We ran r2SCAN+rVV10 on In (P4132) and found that its D_calc is 7.23 g/cm³, its energy above the convex hull of competing phases is 28 meV/atom, its cohesive energy is 2.62 eV per atom and its density of states at the Fermi level is 0.38 per eV per atom. In the lab, In (I4/mmm) shows a cohesive energy of 2.49 eV per atom (sublimation energy). In the lab, In (distorted ccp, I4/mmm) shows a density of 7.31 g/cm³.